According to r2SCAN, the neutral Zn vacancy (V_Zn) in trigonal MgCdZnSe3 in P3m1, No. 156 (pure-element reservoirs, 54-atom supercell) has an E_f of 3.77 eV.